First-principles data

r2SCAN+rVV10 predicts that a surface Mo atom (bonded to 10 Mo, and to Co of the adsorbate; 0.1 Å above the adsorbate-free surface's top heavy atom) beside intact adsorbed CoCp2 on clean Mo(110) (areal coverage of 0.89 per square nanometer) (remark: partly dissociated, with a bond stretched by over 18%) has a smallest bonded Mo–Mo distance of 2.65 Å, a largest bond length d(Mo–Mo) of 3.39 Å and an interatomic distance of the Mo-Co bond (substrate to adsorbate) of 2.34 Å.